DFT results

Within GGA-PBEsol, BaMnSO (P2₁/m, #11) is found to have a formation energy of -1.83 eV per atom.
Hg₄BeSeTe₄ (R3m, #160) was studied in PET-OMAD-S (machine-learned potential), where its formation energy equals -0.14 eV per atom.